DFT results

Formula  Symmetry  Case  Method  Result
stishovite (silica)  No. 136  -3.6% [110] uniaxial strain  DFT (LDA)  directionally averaged hole effective mass (harmonic mean) 1.168 m₀
tetragonal lithium cyanamide  No. 139  -1.5% isotropic strain within the (001) plane  DFT-r2SCAN  directionally averaged hole effective mass (harmonic mean) 1.113 m₀; strain energy 1.810 meV atom⁻¹; average in-plane stress (tensile positive) -0.942 GPa